First-principles data

| crystal | system | method | remark | distance between the projectile and the closest atom at time 1.2 fs [Å] | distance between the projectile and the closest atom at time 7.1 fs [Å] | distance between the projectile and the closest atom at time 13 fs [Å] | distance between the projectile and the closest atom at time 18.9 fs [Å] | distance between the projectile and the closest atom at time 24.9 fs [Å] | distance between the projectile and the closest atom at time 30.8 fs [Å] |
|---|---|---|---|---|---|---|---|---|---|
| fluorinated monoclinic HfO2(-111), with 18.3 F per nm², after adding 6.1 HF per nm² | one impact of a neutral 25 eV Ar atom, projectile launched perpendicular to the surface, aimed to miss hydrogen 2.2 Å deep by 1.12 Å and oxygen 2.9 Å deep by 0.58 Å, 0 K substrate, depths taken from the highest host atom, negative above it | r²SCAN molecular dynamics | one trajectory, not a mean | 3.26 | 2.92 | 2.71 | 2.65 | 2.76 | 2.61 |